{"compound": "unsupported (011) nanosheet comprising 8 cationic layers of orthorhombic Pca21-Hf₀.₅Zr₀.₅O₂", "system": "polar c axis, layer-by-layer Hf/Zr ordering, coverage of 2 H₂O on each face with 1 H⁺ relocated from the positive to the negative face, both per 37 Å²", "method": "r2SCAN on r2SCAN+rVV10 geometries", "remark": "not checked against measurements", "surface energy σ (mean of both faces, relative to the crystal and free H2O at 0 K) [J/m^2]": 0.28, "E_rel w.r.t. monoclinic P21/c bulk and H₂O(g) at 0 K [meV per cation]": 136.3, "parent-crystal ΔE vs. bulk monoclinic (P21/c) [meV per cation]": 54.6}
{"compound": "unsupported (110) nanosheet comprising 8 cationic layers of orthorhombic Pca21-ZrO₂", "system": "c as the polar axis, uptake of 3 NH₃ per surface in a 37 Å² cell", "method": "PBEsol on r2SCAN+rVV10 geometries", "remark": "not checked against measurements", "surface energy σ (mean of both faces, relative to the crystal and free NH3 at 0 K) [J/m^2]": 0.19, "E_rel w.r.t. monoclinic P21/c bulk and NH₃(g) at 0 K [meV per cation]": 108.4, "parent-crystal ΔE vs. bulk monoclinic (P21/c) [meV per cation]": 52.3, "ΔE_ads per NH₃ vs. the bare slab (exothermic if negative) [eV]": -1.031}
{"compound": "isolated slab with 8 metal-atom layers built from bulk P42/nmc HfO₂ in the (112) orientation", "system": "both surfaces with 1 × (2 F in place of one O) per 36 Å² cell each, indexed to a 3.6 Å × 3.6 Å × 5.2 Å cell", "method": "LDA on r2SCAN+rVV10 geometries", "remark": "not checked against measurements; it may have no barrier to the lower form; only metastable", "surface energy σ (mean of both faces, relative to the crystal and free HF and H2O at 0 K) [J/m^2]": 0.49, "energy with respect to the bulk monoclinic (P21/c) phase and isolated HF and H₂O molecules at 0 K [meV per cation]": 254.2, "ΔE_rxn per O exchanged for 2 F (clean-slab reference, HF consumed, H₂O formed, negative if favored) [eV]": -3.224, "magnitude of the vacuum-level step across the film [eV]": 0.02}